Simulation summary

formula & space group & system & functional & result \\
\hline
SiC & P6$_{3}$mc, hexagonal & Si-site C at the C core of the basal 90° Shockley partial dislocation, 4H polytype, Burgers vector 1/3⟨1-100⟩, line along ⟨11-20⟩, glide plane (0001), core structure: glide set, with the single-period reconstruction, one defect per 12.3 Å of line & r2SCAN & nearest-neighbor distance of C in bulk, q = 0 1.67 angstrom; Löwdin partial charge of C in the bulk for the 0 charge state 0.11 e; bulk defect relaxation volume (q = 0) -9.8 Å3 \\
AlN & P6$_{3}$mc, hexagonal & interstitial C at the core of the pure screw threading dislocation with b = [0001], Burgers vector [0001], line along [0001], lowest core structure found, one defect per 10.0 Å of line & r2SCAN & shortest bond length of C at the dislocation core in the 0 charge state 1.31 angstrom; net atomic charge of C at the dislocation core from Löwdin population analysis, charge state 0 0.06 e; distance from the dislocation core center to the most stable site, q = 0 1.6 angstrom; Voronoi excess volume, before segregation, of its most favourable core site at charge 0 8.5 % \\
InP & F-43m & C on P's site at the P core of the 90° Shockley partial, Burgers vector 1/6⟨112⟩, line along ⟨110⟩, glide plane (111), core structure: glide set, with the double-period reconstruction, one defect per 16.7 Å of line & r2SCAN & nearest-neighbor distance of C in bulk, q = -1 2.22 angstrom; Löwdin partial charge of C in the bulk for the -1 charge state -0.84 e \\